DFT results

- Ni5Ir4 in I4/mmm, (1 1 0) face, 5.5 Å film: r2SCAN specific surface energy 2.8 J/m2
- Al2BAs3 in Imm2, (0 1 0) face, 11.4 Å film: LDA (remark: doubtful: it includes the strain energy of another functional's geometry) specific surface energy 1.2 J/m2
- Co4WTa in P6_3mc, (10-10) face, 4.0 Å film: HSE06 (remark: doubtful: it includes the strain energy of another functional's geometry) specific surface energy 1.3 J/m2
- BiTeS in C2/m, (110) surface, 12.3 Å film: LDA (remark: doubtful: it includes the strain energy of another functional's geometry) specific surface energy 0.4 J/m2
- TiMo2Al in F-43m, (110) surface, 11.0 Å film: EAM (force field) specific surface energy 1.5 J/m2
- Zr5Mg4 in I4/mmm, (1 0 0) face, 4.7 Å film: LDA (remark: doubtful: it includes the strain energy of another functional's geometry) specific surface energy 1.6 J/m2
- β-CrRbCl3 in C2/m, (1 0 0) face, 18.0 Å film: PBEsol (remark: not the ground state) specific surface energy 0.1 J/m2
- RhMgSb in F-43m, (1 1 0) face, 13.1 Å film: r2SCAN specific surface energy 1.0 J/m2
- AlPd2Pt in I4/mcm, (1 0 1) face, 11.1 Å film: r2SCAN specific surface energy 1.6 J/m2
- In6P5As in C2, (1 0 0) face, 6.3 Å film: LDA (remark: doubtful: it includes the strain energy of another functional's geometry) specific surface energy 0.8 J/m2
- Zr4N5 in C2/m, (001) surface, 6.8 Å film: HSE06 (remark: doubtful: it includes the strain energy of another functional's geometry) specific surface energy 1.4 J/m2
- ordered Sn0.5Ge0.5S0.5Se0.5 in Pmmn, (1 0 0) face, 8.0 Å film: r2SCAN (remark: doubtful: it includes the strain energy of another functional's geometry) specific surface energy 0.0 J/m2
- BiSnCs in P6_3mc, (11-20) face, 9.2 Å film: vdW-DF-C09 specific surface energy 0.5 J/m2
- VMo2 in P21/m, (010) surface, 10.9 Å film: r2SCAN+SOC (remark: doubtful: it includes the strain energy of another functional's geometry) specific surface energy 3.0 J/m2
- Fr2NbBr6 in Fm-3m, (110) surface, 11.4 Å film: r2SCAN specific surface energy 0.1 J/m2
- BiSb3Se6 in P2_1/m, (1 0 0) face, 11.4 Å film: PBEsol specific surface energy 0.3 J/m2